Calculated properties

r2SCAN+rVV10 gives the etch step (*NH)Si(CH3)3 + HF(g) → *NH2 + SiF(CH3)3(g) (HF breaking the last Si-N back bond) on α-cristobalite SiO₂(101) slab terminated by 4.9 single Si–OH groups per nm² of surface (in-plane cell area of 1.63 nm²) (remark: not checked against measurements; a proton is already shared or passed in the adsorbed state) an energy of adsorption before reaction (negative = favourable) of -0.87 eV.

HSE06-D3(BJ)//r2SCAN+rVV10 gives the etch step (*Si)(*SiH)2Si• + Cl2(g) → (*Si)(*SiH)2SiCl + Cl(g) (the dangling bond taking Cl from Cl2) on H-Si(110) surface with each top Si atom singly terminated (in-plane cell area of 1.25 nm²) (remark: not checked against measurements; without the halogen atom's spin-orbit coupling) an energy of adsorption before reaction (negative = favourable) of -0.26 eV.